DFT results

According to r2SCAN-D4//ωB97X-D3(BJ), the gas-phase dissociative ionization e⁻ + SiCl3(NiPr2) → SiCl3 + NiPr2⁺ (rearranged) + 2 e⁻ (remark: not checked against measurements) has a 0 K thermochemical limit for the reaction of 8.96 eV.